{"compound": "CaPd2Sn", "system": "(001) surface slab, thickness t ≈ 11 Å (ordered-cell indices), Cd substitution at the outermost Ca sites", "method": "HSE06", "electron work function [eV]": 4.30}
{"compound": "NbCo2Cu", "space_group": "Fm-3m", "system": "(110) face, 10.2-Å-thick slab", "method": "r2SCAN-L", "electron work function [eV]": 4.57}
{"compound": "SrCuO2", "system": "(100) surface slab, ca. 9 Å thick, outermost copper exchanged for zinc", "method": "optB88-vdW", "remark": "doubtful", "electron work function [eV]": 2.02}
{"compound": "V11Cr", "space_group": "Cmmm", "system": "(010) face, 12.5-Å-thick slab", "method": "r2SCAN+rVV10", "electron work function [eV]": 4.98}